Relaxed structures from a DFT study of an N dangling bond (backed by two Si) near the interface of Si3N4 on the polar faces of Al0.25Ga0.75N

They can include metastable forms and reference structures, such as a clean host or a free molecule. Learned potentials proposed many of the starting structures, and made any amorphous part.

A reaction's end (Al20Ga55H21N146Si50), relaxed in r2SCAN:
292
Lattice="11.4786 0 0 -0.4415 11.4701 0 -0.3003 -0.2072 23.7841" pbc="T T T"
H 7.245 10.324 0.008
N 10.169 1.195 0.475
N 0.012 6.635 0.548
N 9.152 4.403 0.672
N 6.962 1.976 0.785
N 3.794 2.703 0.848
N 0.722 3.51 0.84
N 6.058 5.023 0.803
N 2.103 8.895 0.836
N 10.538 9.678 0.815
N 4.284 11.074 0.772
N 1.611 0.414 0.93
N 8.281 7.365 0.905
N 5.219 8.037 0.91
N 3.076 5.803 0.958
N 7.446 10.417 0.994
Ga 8.713 2.498 1.24
Ga 10.113 7.858 1.333
Al 9.225 10.963 1.309
Ga 6.515 0.272 1.422
Ga 3.335 0.881 1.44
Al 0.38 1.671 1.357
Ga 5.659 3.181 1.406
Ga 10.922 4.866 1.398
Ga 7.814 5.566 1.444
Ga 1.767 7.048 1.379
Al 0.816 10.185 1.404
Ga 2.55 4.094 1.462
Al 4.738 6.267 1.464
Ga 6.965 8.627 1.532
Ga 3.881 9.327 1.491
N 8.774 2.512 3.249
N 9.21 10.933 3.226
N 0.342 1.748 3.27
N 10.949 4.842 3.309
N 10.085 7.84 3.29
N 0.845 10.073 3.316
N 6.512 0.2 3.369
N 3.473 0.946 3.384
N 5.644 3.314 3.362
N 2.558 4.052 3.408
N 7.811 5.544 3.367
N 4.807 6.326 3.38
N 1.718 7.11 3.374
N 6.933 8.608 3.442
N 3.882 9.316 3.417
Ga 1.668 0.44 3.922
Ga 10.081 1.237 3.939
Ga 6.983 2.008 3.931
Al 3.025 5.825 3.926
Ga 10.532 9.646 3.926
Ga 3.885 2.747 3.989
Ga 0.788 3.513 3.966
Ga 9.187 4.282 3.951
Al 6.073 5.052 3.973
Ga -0.05 6.605 3.99
Ga 8.316 7.339 3.975
Al 5.202 8.076 4.013
Al 2.122 8.854 3.994
Ga 7.441 10.428 3.965
Ga 4.33 11.138 4.033
N 2.991 5.84 5.85
N 1.685 0.456 5.891
N 10.089 1.224 5.89
N 6.982 1.953 5.901
N 3.888 2.746 5.93
N 0.766 3.54 5.92
N 9.245 4.296 5.899
N 6.1 5.039 5.857
N -0.039 6.555 5.94
N 8.327 7.357 5.91
N 5.185 8.127 5.892
N 2.157 8.85 5.895
N 10.528 9.648 5.877
N 7.415 10.451 5.917
N 4.363 11.125 5.983
Al 6.542 0.209 6.531
Ga 8.755 2.496 6.512
Ga 5.664 3.255 6.532
Ga 2.562 4.047 6.522
Al 10.976 4.798 6.522
Ga 7.867 5.553 6.496
Ga 4.769 6.316 6.516
Al 1.715 7.092 6.489
Ga 10.105 7.871 6.53
Ga 6.971 8.64 6.505
Al 3.888 9.363 6.523
Ga 0.824 10.141 6.547
Ga 9.204 10.913 6.54
Ga 3.447 0.958 6.561
Ga 0.377 1.734 6.557
N 6.539 0.213 8.434
N 10.993 4.787 8.418
N 7.829 5.55 8.431
N 1.728 7.093 8.377
N 6.948 8.623 8.448
N 3.924 9.326 8.412
N 3.425 0.995 8.522
N 0.418 1.697 8.527
N 8.76 2.5 8.452
N 5.636 3.28 8.49
N 2.614 4.003 8.482
N 4.832 6.312 8.474
N 10.105 7.908 8.471
N 0.846 10.187 8.517
N 9.213 10.914 8.492
Ga 9.201 4.308 9.031
Ga -0.037 6.601 9.021
Ga 8.316 7.354 9.017
Al 5.225 8.087 9.028
Ga 10.089 1.234 9.112
Ga 6.987 1.995 9.093
Al 3.904 2.75 9.097
Ga 0.845 3.514 9.132
Al 6.111 5.029 9.052
Ga 3.025 5.813 9.085
Ga 2.156 8.855 9.108
Ga 7.431 10.406 9.085
Ga 4.314 11.131 9.067
Al 1.72 0.449 9.163
Ga 10.56 9.691 9.186
N 6.139 4.997 10.947
N -0.008 6.644 10.941
N 8.349 7.373 10.925
N 5.221 8.085 10.914
N 3.918 2.755 10.992
N 9.203 4.311 10.953
N 2.978 5.843 11.03
N 7.441 10.41 11.047
N 4.277 11.048 11.008
N 1.695 0.449 11.082
N 10.077 1.298 11.056
N 7.055 1.979 11.064
N 0.832 3.493 11.134
N 2.189 8.806 11.073
N 10.565 9.754 11.204
Ga 10.978 4.867 11.519
Ga 6.477 0.168 11.595
Al 0.365 1.701 11.648
Al 8.799 2.582 11.592
Ga 5.681 3.222 11.624
Ga 7.872 5.612 11.597
Ga 4.795 6.272 11.557
Ga 10.104 7.9 11.594
Ga 6.993 8.595 11.562
Al 3.938 9.267 11.601
Ga 3.481 0.964 11.71
Al 1.681 7.071 11.666
Ga 2.63 4.054 11.767
Ga 9.142 11.026 11.758
Ga 0.952 10.116 11.86
H 0.249 1.476 13.222
H 3.693 1.112 13.282
N 6.124 0.028 13.432
N 8.962 2.959 13.402
N 10.81 5.216 13.436
N 8.09 5.764 13.517
N 5.042 6.119 13.454
N 1.411 7.156 13.536
N 9.999 7.826 13.487
N 6.996 8.29 13.45
N 4.072 8.7 13.549
N 3.032 4.267 13.624
N 5.625 3.138 13.724
N 9.049 0.004 13.807
H 0.013 4.552 13.847
N 1.587 9.832 13.806
H 6.606 3.379 13.917
H 4.273 9.634 13.944
Si 9.184 4.578 13.962
Si 8.406 7.416 14.006
Si 5.505 7.631 14.042
Si -0.201 6.853 14.095
H 0.522 2.653 14.209
Si 4.621 4.655 14.205
Si 2.398 8.348 14.306
H 9.35 10.972 14.351
Si 5.657 1.358 14.466
Si 6.988 11.189 14.493
Si 8.88 1.731 14.581
N 0.62 3.402 14.908
Si 2.231 3.917 15.07
Si 0.907 10.592 15.105
N 7.303 1.389 15.167
N 1.546 0.793 15.383
N 10.679 10.635 15.518
N 9.323 4.338 15.627
N 3.392 2.74 15.697
N 8.471 7.843 15.71
N 4.684 0.473 15.771
N 10.168 1.848 15.751
N -0.354 6.802 15.847
N 5.692 7.667 15.754
N 6.608 10.181 15.795
N 4.778 4.817 15.946
Si 10.732 3.459 15.988
N 2.824 8.071 15.999
Si -0.078 0.782 16.136
Si 3.047 1.178 16.126
N 2.058 5.327 16.143
H 9.126 5.066 16.303
Si 7.05 8.584 16.297
N 1.275 10.003 16.746
Si 4.558 3.335 16.836
Si 9.796 7.527 16.75
Si 4.381 7.945 16.752
Si 5.284 10.871 16.784
Si 0.623 5.818 16.931
H 6.456 2.094 16.972
Si 3.506 5.402 17.022
Si -0.379 10.159 17.136
N -0.09 4.195 17.369
Si 2.513 9.171 17.446
N 4.249 9.59 17.397
N 5.695 2.364 17.603
H 6.813 6.075 17.693
N 2.618 1.348 17.788
N 10.273 8.885 17.775
N -0.138 0.276 17.859
N 9.387 6.329 17.903
N 6.853 0.127 18.043
N 3.475 4.006 18.03
N 4.057 6.709 17.954
N 7.079 8.773 18.004
H 2.089 0.593 18.201
N 0.614 6.766 18.397
Si 7.91 5.855 18.662
Si 7.363 10.356 18.73
Si 2.643 2.743 18.756
N 9.923 2.293 18.92
H 8.988 2.742 18.93
Si 11.036 3.589 18.924
Si 5.931 1.284 19.022
Si 10.555 6.43 19.155
N 2.104 8.851 19.185
Si 10.348 0.665 19.25
N 8.184 4.333 19.251
N 8.969 10.656 19.347
Si 10.099 9.251 19.479
Si 6.504 8.114 19.558
N 1.129 3.037 19.721
Si 4.264 6.31 19.692
N 4.94 -0.006 19.802
Si 1.567 7.288 19.776
N -0.413 4.979 19.914
N 3.58 2.392 20.113
N 5.307 4.933 20.087
N 7.492 6.855 20.082
N 9.914 7.704 20.124
N 4.885 7.944 20.12
N 2.554 5.892 20.157
N 6.613 9.762 20.162
N 6.239 2.487 20.277
Si 6.993 4.066 20.328
N 2.107 0.299 20.36
N -0.047 9.854 20.444
Si 1.701 10.045 20.437
Si 1.206 4.765 20.577
Si 4.771 9.75 20.647
Si 3.728 0.776 20.658
Si 4.775 3.403 20.652
Si 1.079 1.53 20.941
N 10.954 0.883 21.026
H -0.424 10.654 20.97
Si 8.689 7.352 21.278
N 0.692 7.372 21.428
H 0.128 8.221 21.369
N 3.127 9.88 21.523
Si 7.255 10.088 21.756
N 8.34 0.289 22.002
N 7.277 4.319 22.079
N 8.229 8.75 22.129
N 9.537 6.007 22.193
H 7.532 0.821 22.344
N 4.027 0.941 22.339
N 4.446 3.667 22.322
N 0.785 4.845 22.253
N 5.519 10.158 22.253
Si 9.78 1.245 22.385
N 1.628 2.318 22.361
N 10.084 3.03 22.37
H 5.416 6.15 22.446
Si -0.191 6.253 22.52
Si 8.911 4.398 22.67
Si 5.718 4.757 22.836
Si 4.033 10.828 22.805
Si 3.389 2.413 22.913
Si 0.326 3.346 22.902
H 1.879 8.662 23.599
H 10.178 9.443 23.574
H 7.932 7.306 23.676
H 4.944 7.876 23.673

A reaction's end (Al20Ga55H21N146Si50), relaxed in r2SCAN:
292
Lattice="11.4786 0 0 -0.4415 11.4701 0 -0.3003 -0.2072 23.7841" pbc="T T T"
H 7.272 10.32 0.016
N 10.196 1.202 0.473
N 0.042 6.633 0.538
N 9.174 4.41 0.679
N 6.99 1.983 0.78
N 3.831 2.717 0.833
N 0.749 3.524 0.836
N 6.089 5.029 0.766
N 2.125 8.9 0.835
N 10.562 9.683 0.815
N 4.303 11.082 0.775
N 1.635 0.419 0.941
N 3.101 5.807 0.941
N 8.303 7.372 0.915
N 5.244 8.044 0.905
N 7.468 10.425 1.002
Ga 8.741 2.499 1.239
Ga 10.139 7.859 1.327
Al 9.249 10.97 1.309
Ga 6.536 0.28 1.42
Ga 3.358 0.896 1.434
Al 0.404 1.681 1.351
Ga 5.688 3.191 1.395
Ga 10.951 4.874 1.397
Ga 7.835 5.574 1.443
Al 4.763 6.271 1.446
Ga 1.791 7.051 1.37
Al 0.839 10.19 1.407
Ga 2.578 4.1 1.453
Ga 6.986 8.634 1.538
Ga 3.901 9.332 1.491
N 8.79 2.517 3.249
N 9.227 10.939 3.227
N 0.357 1.756 3.267
N 10.964 4.847 3.309
N 10.102 7.844 3.287
N 0.86 10.078 3.318
N 6.527 0.208 3.367
N 3.49 0.956 3.38
N 5.661 3.323 3.353
N 2.575 4.058 3.401
N 7.824 5.549 3.365
N 4.824 6.33 3.368
N 1.735 7.114 3.368
N 6.947 8.615 3.446
N 3.896 9.322 3.416
Ga 1.683 0.447 3.916
Ga 10.097 1.243 3.938
Ga 6.997 2.015 3.928
Ga 9.201 4.288 3.948
Al 3.041 5.83 3.921
Ga 10.547 9.651 3.925
Ga 3.902 2.755 3.985
Ga 0.804 3.519 3.963
Al 6.087 5.058 3.971
Ga -0.033 6.611 3.988
Ga 8.332 7.344 3.973
Al 5.216 8.08 4.01
Al 2.136 8.858 3.992
Ga 7.455 10.436 3.965
Ga 4.343 11.145 4.03
N 2.998 5.845 5.847
N 1.693 0.461 5.889
N 10.097 1.228 5.891
N 6.987 1.959 5.899
N 3.895 2.752 5.927
N 0.774 3.545 5.918
N 9.252 4.301 5.898
N 6.106 5.044 5.856
N -0.031 6.559 5.939
N 8.336 7.361 5.909
N 5.191 8.131 5.89
N 2.164 8.853 5.894
N 10.536 9.653 5.877
N 7.422 10.457 5.917
N 4.369 11.13 5.982
Al 6.547 0.214 6.529
Ga 8.761 2.5 6.51
Ga 5.669 3.26 6.532
Ga 2.569 4.052 6.521
Al 10.982 4.803 6.52
Ga 7.873 5.558 6.495
Ga 4.774 6.321 6.516
Al 1.721 7.096 6.489
Ga 10.113 7.875 6.529
Ga 6.976 8.645 6.502
Al 3.893 9.367 6.521
Ga 0.831 10.146 6.547
Ga 9.211 10.917 6.54
Ga 3.453 0.965 6.561
Ga 0.385 1.739 6.556
N 6.537 0.216 8.432
N 10.992 4.791 8.416
N 7.827 5.554 8.43
N 1.726 7.097 8.379
N 6.945 8.626 8.446
N 3.922 9.33 8.411
N 3.422 1.002 8.524
N 0.418 1.701 8.527
N 8.758 2.503 8.453
N 5.631 3.284 8.49
N 2.611 4.007 8.482
N 4.828 6.316 8.474
N 10.107 7.912 8.471
N 0.846 10.192 8.52
N 9.212 10.915 8.491
Ga 9.2 4.312 9.027
Al 6.107 5.033 9.049
Ga -0.039 6.603 9.025
Ga 8.315 7.36 9.013
Al 5.222 8.091 9.028
Ga 10.088 1.236 9.108
Ga 6.981 1.998 9.091
Al 3.898 2.757 9.102
Ga 0.842 3.518 9.132
Ga 3.021 5.815 9.089
Ga 2.154 8.858 9.111
Ga 7.428 10.409 9.082
Ga 4.309 11.135 9.064
Al 1.718 0.454 9.168
Ga 10.559 9.693 9.188
N 6.128 5.002 10.943
N -0.017 6.643 10.948
N 8.343 7.382 10.922
N 5.21 8.088 10.915
N 3.902 2.765 11.001
N 9.194 4.314 10.951
N 2.965 5.842 11.036
N 7.43 10.412 11.044
N 4.262 11.05 11.004
N 1.687 0.455 11.092
N 10.069 1.296 11.053
N 7.039 1.981 11.062
N 0.818 3.496 11.132
N 2.179 8.807 11.079
N 10.558 9.755 11.207
Ga 10.967 4.868 11.525
Ga 6.464 0.168 11.589
Al 8.786 2.58 11.578
Ga 5.669 3.23 11.63
Ga 7.86 5.621 11.582
Ga 4.783 6.273 11.555
Ga 10.098 7.901 11.601
Ga 6.983 8.597 11.561
Al 3.928 9.269 11.605
Ga 3.475 0.969 11.711
Al 0.352 1.707 11.654
Al 1.669 7.071 11.675
Ga 2.604 4.058 11.782
Ga 9.13 11.026 11.755
Ga 0.943 10.118 11.867
H 0.228 1.508 13.231
H 3.715 1.126 13.287
N 6.093 0.011 13.421
N 8.941 2.946 13.385
N 6.978 8.285 13.449
N 10.792 5.203 13.452
N 8.073 5.772 13.497
N 5.006 6.112 13.453
N 1.393 7.152 13.547
N 9.991 7.819 13.494
N 4.056 8.695 13.555
N 5.575 3.144 13.726
N 2.952 4.278 13.656
N 9.021 -0.002 13.801
N 1.572 9.833 13.814
H 6.548 3.395 13.941
H -0.018 4.536 13.87
Si 9.146 4.567 13.934
H 4.259 9.63 13.949
Si 8.393 7.417 14.005
Si 5.487 7.621 14.042
Si -0.215 6.843 14.115
Si 4.555 4.658 14.211
H 0.443 2.652 14.293
Si 2.381 8.345 14.315
Si 5.606 1.345 14.449
H 9.32 10.973 14.352
Si 6.956 11.184 14.483
Si 8.838 1.722 14.565
N 0.55 3.391 15.002
N 7.26 1.386 15.145
Si 2.171 3.901 15.118
Si 0.893 10.605 15.108
N 1.523 0.807 15.376
N 10.667 10.65 15.532
N 9.2 4.322 15.602
N 3.369 2.741 15.707
N 8.463 7.859 15.713
N 4.657 0.467 15.77
N 10.094 1.838 15.768
N 5.686 7.657 15.754
N 6.587 10.179 15.788
N 4.708 4.839 15.944
N -0.385 6.794 15.868
Si 10.615 3.459 16.026
N 2.804 8.048 16.006
Si -0.102 0.81 16.136
Si 3.021 1.18 16.142
H 9.038 5.114 16.209
N 1.948 5.256 16.245
Si 7.033 8.59 16.295
Si 9.803 7.586 16.749
Si 4.368 7.931 16.747
Si 4.538 3.348 16.838
N 1.281 10.024 16.75
Si 5.266 10.866 16.778
H 6.425 2.07 16.926
Si 0.498 5.754 17.004
Si 3.441 5.397 17.052
Si -0.37 10.2 17.152
N 4.242 9.578 17.385
N 11.072 4.211 17.468
Si 2.506 9.167 17.452
N 5.697 2.371 17.581
H 6.809 6.048 17.693
N 2.593 1.354 17.79
N 10.297 8.918 17.794
N -0.148 0.318 17.862
N 9.397 6.435 17.942
N 6.852 0.123 18.032
N 4.052 6.704 17.952
N 7.081 8.769 18.009
N 3.491 4.007 18.054
H 2.034 0.617 18.194
N 0.605 6.748 18.442
H 8.747 2.139 18.495
Si 7.926 5.994 18.649
Si 7.37 10.362 18.736
Si 2.667 2.735 18.792
Si 10.06 3.887 18.907
Si 5.916 1.28 19.01
N 9.64 2.207 18.979
N 8.353 4.43 19.196
Si 10.566 6.513 19.225
N 2.105 8.851 19.19
Si 10.359 0.686 19.277
N 8.976 10.672 19.362
Si 10.109 9.297 19.497
Si 6.499 8.127 19.573
Si 4.272 6.28 19.675
N 4.977 -0.059 19.811
N 1.292 3.029 19.822
Si 1.603 7.27 19.795
N 10.927 4.979 19.933
N 3.805 2.308 19.983
N 5.423 4.907 20.019
N 2.563 5.862 20.13
N 7.497 6.864 20.102
N 4.891 7.926 20.126
N 6.397 2.48 20.232
N 9.9 7.772 20.172
N 6.638 9.756 20.174
Si 7.108 4.048 20.295
N 2.139 0.321 20.365
Si 1.716 10.066 20.435
Si 1.122 4.655 20.469
N -0.03 9.89 20.453
Si 4.891 3.374 20.612
Si 3.772 0.746 20.651
Si 4.78 9.74 20.658
Si 1.124 1.599 20.908
N 10.984 0.938 20.997
H -0.39 10.703 20.97
Si 8.694 7.376 21.324
N 0.705 7.372 21.417
H 0.163 8.236 21.376
N 3.136 9.88 21.531
Si 7.259 10.097 21.773
N 8.364 0.286 22.014
N 7.346 4.326 22.035
N 0.773 4.831 22.183
N 9.546 6.032 22.217
N 8.207 8.75 22.177
H 7.56 0.832 22.346
N 4.07 0.945 22.331
N 4.506 3.651 22.269
N 5.529 10.15 22.262
Si 9.804 1.259 22.373
N 1.665 2.298 22.395
N 10.106 3.039 22.377
H 5.465 6.145 22.394
Si -0.163 6.245 22.501
Si 8.956 4.408 22.688
Si 5.762 4.754 22.796
Si 4.048 10.83 22.81
Si 3.421 2.416 22.896
Si 0.368 3.352 22.897
H 1.9 8.673 23.597
H 10.209 9.452 23.575
H 7.945 7.323 23.688
H 4.974 7.895 23.668

A reaction's end (Al20Ga55H21N146Si50), relaxed in r2SCAN:
292
Lattice="11.4786 0 0 -0.4415 11.4701 0 -0.3003 -0.2072 23.7841" pbc="T T T"
H 7.241 10.333 0.008
N 10.164 1.203 0.481
N 0.005 6.64 0.542
N 9.144 4.411 0.676
N 6.96 1.981 0.783
N 0.719 3.516 0.839
N 6.049 5.028 0.812
N 2.099 8.899 0.836
N 10.534 9.683 0.813
N 4.281 11.077 0.773
N 1.608 0.417 0.933
N 3.789 2.705 0.853
N 8.276 7.37 0.903
N 5.215 8.04 0.914
N 3.072 5.807 0.958
N 7.444 10.421 0.994
Ga 8.714 2.497 1.241
Ga 10.108 7.863 1.33
Al 9.223 10.971 1.309
Ga 6.513 0.276 1.423
Ga 3.331 0.883 1.443
Al 0.375 1.676 1.356
Ga 5.654 3.18 1.411
Ga 10.919 4.87 1.398
Ga 7.809 5.572 1.448
Ga 1.761 7.052 1.377
Al 0.812 10.189 1.405
Ga 2.546 4.098 1.464
Al 4.73 6.274 1.472
Ga 6.962 8.632 1.533
Ga 3.876 9.331 1.493
N 9.208 10.936 3.227
N 0.34 1.752 3.271
N 8.771 2.514 3.25
N 10.945 4.845 3.309
N 10.082 7.842 3.287
N 0.842 10.075 3.317
N 6.51 0.203 3.369
N 3.471 0.948 3.386
N 5.641 3.316 3.364
N 2.555 4.055 3.409
N 7.808 5.547 3.369
N 4.803 6.329 3.384
N 1.715 7.113 3.372
N 6.93 8.611 3.442
N 3.879 9.319 3.418
Ga 1.665 0.442 3.922
Ga 10.079 1.24 3.939
Ga 6.981 2.01 3.933
Al 3.021 5.828 3.929
Ga 10.529 9.649 3.926
Ga 3.882 2.749 3.991
Ga 0.785 3.515 3.966
Ga 9.184 4.285 3.951
Al 6.07 5.054 3.975
Ga -0.053 6.608 3.989
Ga 8.314 7.342 3.976
Al 5.2 8.079 4.015
Al 2.119 8.856 3.994
Ga 7.439 10.431 3.966
Ga 4.328 11.14 4.034
N 1.684 0.457 5.892
N 10.089 1.224 5.89
N 6.981 1.954 5.902
N 3.887 2.746 5.931
N 0.765 3.541 5.92
N 9.245 4.297 5.899
N 6.099 5.039 5.859
N 2.99 5.841 5.851
N -0.04 6.556 5.94
N 8.327 7.358 5.91
N 5.185 8.128 5.893
N 2.156 8.851 5.895
N 10.527 9.649 5.876
N 7.415 10.452 5.917
N 4.363 11.126 5.984
Al 6.542 0.209 6.532
Ga 8.755 2.496 6.512
Ga 5.663 3.255 6.534
Ga 2.561 4.047 6.523
Al 10.975 4.799 6.522
Ga 7.866 5.554 6.497
Ga 4.768 6.317 6.517
Al 1.714 7.093 6.489
Ga 10.104 7.871 6.53
Ga 6.971 8.641 6.506
Al 3.887 9.363 6.524
Ga 0.823 10.141 6.547
Ga 9.204 10.914 6.541
Ga 3.447 0.959 6.562
Ga 0.376 1.735 6.558
N 6.54 0.212 8.434
N 10.994 4.786 8.417
N 7.83 5.549 8.431
N 1.729 7.092 8.376
N 6.95 8.622 8.449
N 3.926 9.325 8.412
N 3.426 0.994 8.522
N 0.419 1.697 8.527
N 8.761 2.499 8.452
N 5.636 3.279 8.49
N 2.615 4.002 8.482
N 4.833 6.311 8.474
N 10.106 7.907 8.471
N 0.847 10.186 8.516
N 9.214 10.913 8.491
Ga 9.202 4.307 9.03
Ga -0.036 6.6 9.021
Ga 8.317 7.353 9.018
Al 5.227 8.086 9.028
Ga 10.09 1.233 9.112
Ga 6.987 1.993 9.094
Al 3.905 2.749 9.097
Ga 0.847 3.512 9.133
Al 6.113 5.028 9.053
Ga 3.027 5.811 9.085
Ga 2.157 8.853 9.106
Ga 7.431 10.405 9.086
Ga 4.314 11.13 9.068
Al 1.721 0.448 9.162
Ga 10.561 9.69 9.187
N 6.143 4.995 10.947
N -0.004 6.641 10.941
N 8.352 7.369 10.926
N 5.225 8.082 10.914
N 3.921 2.752 10.992
N 9.207 4.308 10.952
N 2.982 5.84 11.03
N 7.443 10.408 11.047
N 4.279 11.045 11.009
N 1.697 0.446 11.08
N 10.079 1.295 11.055
N 7.057 1.975 11.064
N 0.837 3.49 11.133
N 2.193 8.802 11.07
N 10.568 9.752 11.203
Ga 10.981 4.863 11.519
Ga 6.478 0.165 11.597
Al 0.367 1.698 11.647
Al 8.801 2.579 11.591
Ga 5.684 3.219 11.623
Ga 7.876 5.608 11.599
Ga 4.799 6.269 11.558
Ga 10.108 7.897 11.593
Ga 6.997 8.593 11.562
Al 3.941 9.263 11.6
Ga 3.483 0.961 11.712
Al 1.685 7.067 11.663
Ga 2.634 4.051 11.768
Ga 9.144 11.024 11.759
Ga 0.956 10.113 11.856
H 0.252 1.474 13.221
H 3.69 1.11 13.282
N 6.126 0.024 13.434
N 8.96 2.956 13.399
N 10.817 5.209 13.436
N 8.098 5.758 13.52
N 5.05 6.115 13.454
N 1.419 7.15 13.533
N 10.006 7.82 13.486
N 7.003 8.287 13.45
N 4.081 8.694 13.547
N 3.043 4.263 13.625
N 5.633 3.134 13.724
N 9.051 -0.001 13.802
H 0.02 4.545 13.85
N 1.603 9.827 13.793
H 6.615 3.373 13.912
H 4.28 9.63 13.941
Si 9.191 4.57 13.963
Si 8.413 7.41 14.004
Si 5.512 7.628 14.042
Si -0.193 6.846 14.09
H 0.534 2.653 14.209
Si 4.632 4.651 14.205
Si 2.407 8.343 14.302
H 9.357 10.969 14.344
Si 5.664 1.356 14.469
Si 6.993 11.187 14.493
Si 8.888 1.726 14.576
N 0.631 3.401 14.909
Si 2.241 3.915 15.071
Si 0.919 10.589 15.089
N 7.31 1.386 15.166
N 1.557 0.787 15.371
N 10.69 10.625 15.486
N 9.33 4.328 15.63
N 10.182 1.843 15.728
N 3.404 2.739 15.7
N 8.477 7.838 15.709
N 4.691 0.477 15.778
N -0.342 6.794 15.842
N 5.699 7.667 15.754
N 6.614 10.181 15.798
N 4.795 4.813 15.947
Si 10.744 3.45 15.998
N 2.833 8.069 15.996
Si -0.073 0.772 16.121
Si 3.048 1.178 16.126
N 2.076 5.328 16.142
H 9.163 5.083 16.283
Si 7.056 8.586 16.294
Si 9.814 7.529 16.734
N 1.276 9.992 16.728
Si 4.57 3.332 16.837
Si 4.386 7.948 16.751
Si 5.288 10.872 16.788
Si 0.635 5.806 16.931
H 6.465 2.082 16.969
Si 3.521 5.4 17.021
Si -0.382 10.15 17.11
N -0.07 4.198 17.369
Si 2.514 9.172 17.44
N 4.251 9.59 17.399
N 5.719 2.375 17.609
H 6.809 6.093 17.625
N -0.141 0.254 17.827
N 2.605 1.354 17.785
N 10.274 8.879 17.761
N 9.398 6.32 17.886
N 6.849 0.123 18.045
N 3.494 4.006 18.036
N 4.074 6.708 17.954
N 7.085 8.768 18.006
H 2.043 0.614 18.183
N 0.618 6.768 18.391
Si 7.901 5.943 18.601
Si 7.375 10.363 18.729
Si 2.643 2.747 18.756
H 8.533 3.571 18.821
N 9.92 2.317 18.893
Si 11.028 3.538 18.916
Si 5.942 1.29 19.028
Si 10.327 0.736 19.195
N 8.102 4.401 19.248
Si 10.566 6.426 19.151
N 2.103 8.856 19.181
N 8.976 10.675 19.329
Si 10.095 9.268 19.464
Si 6.492 8.124 19.558
N 1.152 3.056 19.735
Si 4.248 6.324 19.694
N 4.948 0.002 19.81
Si 1.562 7.295 19.772
N -0.428 4.967 19.898
N 3.588 2.381 20.104
N 5.298 4.939 20.103
N 7.476 6.832 20.06
N 9.897 7.709 20.101
N 4.881 7.948 20.128
N 2.549 5.901 20.155
N 6.616 9.763 20.16
N 6.243 2.513 20.282
N 2.1 0.305 20.358
Si 6.924 4.109 20.377
N -0.055 9.857 20.441
Si 1.689 10.052 20.43
Si 1.189 4.759 20.563
Si 4.768 9.762 20.647
Si 3.721 0.769 20.66
Si 4.753 3.398 20.662
Si 1.066 1.535 20.942
H -0.432 10.681 20.937
N 10.95 0.886 21.04
Si 8.69 7.348 21.268
N 0.678 7.377 21.417
H 0.118 8.23 21.36
N 3.123 9.892 21.516
Si 7.251 10.086 21.756
N 8.34 0.276 22.019
N 7.267 4.358 22.088
N 8.207 8.73 22.12
N 0.778 4.849 22.244
N 9.532 6.008 22.183
N 4.022 0.945 22.341
N 4.431 3.672 22.328
N 5.515 10.16 22.253
H 7.535 0.802 22.381
Si 9.784 1.244 22.373
N 1.624 2.32 22.365
N 10.074 3.039 22.378
H 5.383 6.158 22.456
Si -0.193 6.256 22.512
Si 8.912 4.403 22.68
Si 4.029 10.832 22.806
Si 3.374 2.411 22.919
Si 0.321 3.352 22.9
Si 5.692 4.77 22.854
H 1.874 8.668 23.599
H 10.184 9.453 23.572
H 7.925 7.312 23.674
H 4.939 7.879 23.676
